{"compound": "single gold adatom on iridium (111) subjected to 1.5% in-plane biaxial compression", "method": "r²SCAN+rVV10", "d_TS(ad–Ir), shortest, lowest-barrier hop [angstrom]": 2.61, "h_TS of the easiest hop (zero at the clean surface's outermost atom) [angstrom]": 2.23, "Bader charge at the transition state for the most favourable hop [e]": -0.06, "unsigned Hirshfeld spin moment of the adatom in the transition state for the easiest hop [μB]": 0.00}